Calculated properties

Compound, System, Theory, Remark, Thermochemical reaction threshold ΔE(0 K) [eV]
gas-phase dissociative electron attachment e⁻ + Ti(vinyl)(OMe)3 → Ti(OMe)3⁻ + C2H3, -, ωB97M-V//ωB97X-D3(BJ), not checked against measurements, 2.60
the gas-phase dissociative electron attachment e⁻ + GeH3(NMe2) → GeH2(NMe2) + H⁻, -, PBE0-D3(BJ)//ωB97X-D3(BJ), not checked against measurements, 2.61
gas-phase electron-impact dissociative ionization e + RuH(PF3)4 → RuH(PF3)3⁺ + PF3 + 2e, -, ωB97M-V//ωB97X-D3(BJ), not checked against measurements, 8.95
gas-phase dissociative electron attachment e⁻ + Si(OMe)2(OiPr) → Si(OMe)(OiPr)⁻ + OCH3, -, B2GP-PLYP-D3(BJ)//ωB97X-D3(BJ), not checked against measurements, 3.13
gas-phase ionizing electron–SnClI2 collision yielding Cl + SnI2⁺ + 2e with the ion in a rearranged structure, -, PBE0-D3(BJ)//ωB97X-D3(BJ), not checked against measurements, 10.80
gas-phase ion-pair formation e⁻ + BCl2(OPh) → BCl2⁺ + OPh⁻ + e⁻, -, r2SCAN-D4//ωB97X-D3(BJ), not checked against measurements, 9.90
the gas-phase dissociative electron attachment e⁻ + SiH2=NH → SiH2N⁻ + H, parent molecule: silanimine, ωB97M-V//ωB97X-D3(BJ), not checked against measurements, 2.97
the gas-phase dissociative ionization e⁻ + Al(OAc)3 → Al(OAc)2⁺ + OAc + 2 e⁻, -, ωB97M-V//ωB97X-D3(BJ), not checked against measurements, 11.47
gas-phase ion-pair formation e⁻ + AlCpCl → AlCl⁺ + Cp⁻ + e⁻, -, ωB97M-V//ωB97X-D3(BJ), not checked against measurements, 8.96
gas-phase dissociative ionization e⁻ + SnF4(PMe3) → SnF3(PMe3) + F⁺ + 2 e⁻, -, B2GP-PLYP-D3(BJ)//ωB97X-D3(BJ), not checked against measurements, 22.24
the gas-phase dissociative ionization e⁻ + Zr(OiPr)3 → Zr(OiPr)2 + OiPr⁺ (rearranged) + 2 e⁻, -, B2GP-PLYP-D3(BJ)//ωB97X-D3(BJ), not checked against measurements; a ground state's spin is unsure, 10.98
dissociative electron attachment to gas-phase POF2 yielding PF2⁻ + O, -, PBE0-D3(BJ)//ωB97X-D3(BJ), not checked against measurements, 4.42
"gas-phase electron–MoH2F collision process yielding the MoHF⁺ fragment ion, a neutral H atom and 2 free electrons", -, B2GP-PLYP-D3(BJ)//ωB97X-D3(BJ), not checked against measurements, 11.02
ionizing electron–Ag(OH) collision yielding OH⁺ + Ag + 2e in the gas phase, -, r2SCAN-D4//ωB97X-D3(BJ), not checked against measurements, 15.31
dissociative electron attachment to gas-phase TaF2Cl3 yielding TaFCl3⁻ + F, -, r2SCAN-D4//ωB97X-D3(BJ), not checked against measurements, 3.97
gas-phase dissociative ionization e⁻ + TeMeCl → TeCl + CH3⁺ + 2 e⁻, -, ωB97M-V//ωB97X-D3(BJ), not checked against measurements, 11.95
"gas-phase ion-pair formation e⁻ + 1,4-C6H4F2 → C6H4F⁺ (SMILES Fc1cc[c]cc1) + F⁻ + e⁻", "parent molecule: 1,4-difluorobenzene", B2GP-PLYP-D3(BJ)//ωB97X-D3(BJ), not checked against measurements, 10.57
gas-phase ion-pair formation e⁻ + AlMe(acac) → AlMe⁺ + acac⁻ + e⁻, acac: acetylacetonato, r2SCAN-D4//ωB97X-D3(BJ), not checked against measurements, 9.16
the gas-phase dissociative ionization e⁻ + PO2F → PO2 + F⁺ + 2 e⁻, -, B2GP-PLYP-D3(BJ)//ωB97X-D3(BJ), not checked against measurements, 22.41
gas-phase electron-impact dissociative ionization e + V(SH)4 → V(SH)3⁺ + SH + 2e, -, r2SCAN-D4//ωB97X-D3(BJ), not checked against measurements, 10.82
gas-phase ion-pair formation e⁻ + Y(vinyl)Cl2 → Y(vinyl)Cl⁺ + Cl⁻ + e⁻, -, B2GP-PLYP-D3(BJ)//ωB97X-D3(BJ), not checked against measurements, 7.83
gas-phase DEA channel Sn(O2CH) + e⁻ → Sn⁻ + O2CH, -, r2SCAN-D4//ωB97X-D3(BJ), not checked against measurements, 2.58
gas-phase dissociative ionization e⁻ + Hf(OtBu)4 → Hf(OtBu)3⁺ + OtBu + 2 e⁻, -, ωB97M-V//ωB97X-D3(BJ), not checked against measurements, 10.89
the gas-phase dissociative electron attachment e⁻ + HfCl3(O2CH) → HfCl2(O2CH) + Cl⁻, -, r2SCAN-D4//ωB97X-D3(BJ), not checked against measurements, 1.63
gas-phase dissociative electron attachment e⁻ + Hf(NH2)(NMe2)2 → Hf(NMe2)2⁻ + NH2, -, B2GP-PLYP-D3(BJ)//ωB97X-D3(BJ), not checked against measurements, 4.32
gas-phase dissociative ionization e⁻ + AlMeCl → AlMe⁺ + Cl + 2 e⁻, -, CCSD(T)//ωB97X-D3(BJ), not checked against measurements, 11.40
gas-phase electron-impact dissociative ionization Fe(CO)2(NO)2 + e⁻ → NO⁺ + Fe(CO)2(NO) + 2e⁻, -, ωB97M-V//ωB97X-D3(BJ), not checked against measurements; spin-contaminated, 10.91
dissociative electron attachment to gas-phase POI2 yielding POI⁻ + I, -, r2SCAN-D4//ωB97X-D3(BJ), not checked against measurements, -0.95
gas-phase ion-pair formation e⁻ + VMe → V⁺ + CH3⁻ + e⁻, -, CCSD(T)//ωB97X-D3(BJ), not checked against measurements, 8.94
"gas-phase electron–GeCl(OH)3 collision process yielding the Ge(OH)3⁺ fragment ion, a neutral Cl atom and 2 free electrons", -, ωB97M-V//ωB97X-D3(BJ), not checked against measurements, 11.78
gas-phase dissociative ionization e⁻ + SiF2(NHMe) → SiF2⁺ + NHMe + 2 e⁻, -, B2GP-PLYP-D3(BJ)//ωB97X-D3(BJ), not checked against measurements, 12.96
the gas-phase ion-pair formation e⁻ + SbHBr → SbH⁺ + Br⁻ + e⁻, -, ωB97M-V//ωB97X-D3(BJ), not checked against measurements, 7.91